cubic NaCu₃TiSe₄ [P4̄3m] by r²SCAN → mean Na Bader volume 9.6 Å^3, mean Cu Bader volume 16.4 Å^3, mean Ti Bader volume 10.1 Å^3, mean Se Bader volume 33.1 Å^3
monoclinic C₁₃H₁₄BrNO₃ [C2] by r2SCAN+rVV10 → mean C Bader volume 8.9 Å^3, mean H Bader volume 6.4 Å^3, mean O Bader volume 15.1 Å^3, mean N Bader volume 10.4 Å^3, mean Br Bader volume 36.2 Å^3
monoclinic Rb₂Ag₂PdCl₆ [C2/m] by r2SCAN+rVV10 → mean Rb Bader volume 27.9 Å^3, mean Ag Bader volume 19.7 Å^3, mean Pd Bader volume 20.2 Å^3, mean Cl Bader volume 28.9 Å^3
tetragonal LaMnRuC₂ [I4̄m2] by r²SCAN → mean La Bader volume 20.9 Å^3, mean Mn Bader volume 9.5 Å^3, mean Ru Bader volume 14.2 Å^3, mean C Bader volume 12.6 Å^3